Calculated properties

formula, system, method, remark, isotropic component of the aluminum-27 hyperfine interaction [MHz], b(²⁷Al) = (A∥ − A_iso)/2 [MHz]
wurtzite AlN, "Zr–Hf complex (Zr_Al–Hf_Al), charge +1, spin 1/2, about C1 symmetry, nucleus: Al with 4 N at 1.86 to 1.90 Å, 3.15 Å from the atom with the most spin", r2SCAN on HSE06 geometries, the isotropic part lacks core polarization, 12.9, 0.78